Computed values

When the reaction Mo(CO)6 → MoC6O6(NH2)* (in which the surface's Si-N bond parts, with what it took from the surface in brackets) on NH2/H-terminated Si(100)-(2×1) (one of each per dimer, all NH2 on the same side of the dimer row) (surface cell area 1.18 nm²) is calculated with r²SCAN+rVV10 (remark: not checked against measurements), the ΔE_rxn (separated reactants → adsorbed products, surface annealed) is -0.22 eV.